Computed values

r²SCAN+rVV10 shifted to the HSE06 gap run on K2TlInSe4 in I-4 finished: calculated onset above band gap = 0.09 eV, onset of direct absorption at 10 per μm = 2.69 eV, direct absorption at 589 nm = 2.2 per μm, efficiency of an ideal solar cell 0.5 μm thick by direct absorption = 24.9 %
r2SCAN run on MoMnCo21B6 in F-43m finished: states at the Fermi level = 0.68 per eV per atom
r2SCAN run on BaZnB2O5 in C2 finished: distance to the next valence band = 0.66 eV
r2SCAN run on HfZr2NbN in P4/mmm finished: states at the Fermi level = 0.56 per eV per atom